{"formula": "AlCu3Mg2", "sg": "R-3m", "case": "spin-orbit: if heavy", "xc": "r2SCAN", "phonon-limited resistivity at 300 K along the best direction in r2SCAN, with any correction for spin-orbit coupling [μΩ cm]": 4.85, "ratio of the highest to the lowest resistivity by direction in r2SCAN, with any correction for spin-orbit coupling": 1.31, "phonon-limited resistivity at 77 K by Ziman's formula in r2SCAN, with any correction for spin-orbit coupling [μΩ cm]": 0.75, "rise of the phonon-limited resistivity with temperature at 300 K in r2SCAN, with any correction for spin-orbit coupling [% per K]": 0.378, "Drude lifetime of the electrons at 300 K in r2SCAN, with any correction for spin-orbit coupling [fs]": 21.7, "plasma energy in r2SCAN, with any correction for spin-orbit coupling [eV]": 6.25}
{"formula": "Al2NiO4", "sg": "Imma", "xc": "r2SCAN+U+rVV10", "computed least direct gap [eV]": 4.03}
{"formula": "GaIn2Mg3As3Se3", "sg": "Pm", "xc": "r2SCAN", "volume [Å³ per atom]": 26.5}
{"formula": "WAs2Te2", "sg": "R3m", "xc": "TASK", "computed excess of the least direct gap over the band gap in TASK [eV]": 0.18}
{"formula": "ordered In0.75Ga0.25Se0.125S0.875", "sg": "P1", "xc": "r2SCAN+rVV10", "volume [Å³ per atom]": 23.4}
{"formula": "Al3FeN4", "sg": "P63mc", "xc": "r2SCAN, at 300 K with vibrations", "volume at 300 K with vibrations by r2SCAN [Å³ per atom]": 10.82}
{"formula": "Mn3B4", "sg": "Immm", "xc": "r2SCAN", "mean linear thermal expansion at 300 K in the full quasi-harmonic approximation by r2SCAN [10⁻⁶/K]": 7.6, "share of the positive part of the expansion at 300 K that modes with a negative Grüneisen parameter cancel, by r2SCAN [%]": 0.00}
{"formula": "Pd3NaH4", "sg": "Pbam", "case": "(021) surface plane", "xc": "r2SCAN", "surface energy [J/m²]": 0.61}
{"formula": "Mo6ZrS8", "sg": "P1", "xc": "HSE06", "computed least direct gap [eV]": 1.26, "computed band gap with spin-orbit coupling [eV]": 1.07}
{"formula": "ZnNa2SiS4", "sg": "Pc", "xc": "r2SCAN+rVV10", "density [g/cm³]": 2.61, "energy above competing phases [meV/atom]": 29, "cohesive energy [eV/atom]": 3.74}
{"formula": "InSe2", "sg": "C2/m", "xc": "r2SCAN+rVV10", "formation energy [eV per atom]": -0.51}
{"formula": "PdCs2", "sg": "Fm-3m", "xc": "PBEsol", "density [g/cm³]": 4.53, "energy above competing phases [meV/atom]": 137}
{"formula": "Zn2Ta", "sg": "Fd-3m", "xc": "r2SCAN+rVV10", "spin polarisation of the current, negative for the minority spin [%]": 0.00, "root-mean-square Fermi velocity [10⁵ m/s]": 5.13, "lowest plasma frequency of any direction [eV]": 4.17, "resistivity times mean free path [10⁻¹⁶ Ω m²]": 14.9, "resistivity times mean free path, along the best axis [10⁻¹⁶ Ω m²]": 14.9, "resistivity times mean free path, along the worst axis [10⁻¹⁶ Ω m²]": 14.9}
{"formula": "CoGe", "sg": "P-62m", "xc": "r2SCAN", "shear modulus [GPa]": 100, "Young's modulus [GPa]": 253}
{"formula": "Nb3S4", "sg": "P63/m", "xc": "r2SCAN, from the Fermi surface", "mean plasma frequency [eV]": 1.72}
{"formula": "LiNiPdSb", "sg": "P4/nmm", "xc": "PBEsol", "volume [Å³ per atom]": 14.1}